Cd4Te2SeS (I-42m), interstitial H by r²SCAN+rVV10, against HSE06's band edges -> defect's deepest level, from the nearer band edge 0.05 eV, defect's donor level, below the conduction-band bottom 0.05 eV, defect's acceptor level, above the valence-band top 1.33 eV, formation energy of interstitial H⁺ at the valence-band top 0.49 eV
O4TiZn2 (P4_322, No. 95), point defect Ti(Zn) by r²SCAN, against HSE06's band edges -> defect's deepest level, from the nearer band edge 0.91 eV
La2W2O9 (P-1), interstitial Zn by r²SCAN, against HSE06's band edges -> defect's deepest level, from the nearer band edge 0.97 eV
CaY2O4 (Fd-3m), interstitial Sr by r²SCAN, against HSE06's band edges (remark: with a trapped carrier that spread in a larger cell) -> defect's deepest level, from the nearer band edge 0.83 eV
RbSmS2 (R-3m), P on S's site by r²SCAN+rVV10, against HSE06's band edges (remark: 4f levels left out) -> defect's deepest level, from the nearer band edge 1.32 eV, defect's donor level, below the conduction-band bottom 2.31 eV, dopant acceptor level above the valence-band top 1.32 eV
AgAlHg2Se4 (I-42m, No. 121), point defect H(i) by a hydrogen-like model (on r²SCAN+rVV10's band mass) (remark: a hydrogen-like estimate) -> defect's deepest level, from the nearer band edge 0.00 eV, defect's donor level, below the conduction-band bottom 0.00 eV
Bi2CaO6 (P-31m, No. 162), point defect Ni(i) by r²SCAN, against HSE06's band edges -> defect's deepest level, from the nearer band edge 1.02 eV
AsMg2P3Sn2 (C2, No. 5), point defect Li(Mg) by a hydrogen-like model (on r²SCAN+rVV10's band mass) (remark: a hydrogen-like estimate) -> defect's deepest level, from the nearer band edge 0.06 eV, dopant acceptor level above the valence-band top 0.06 eV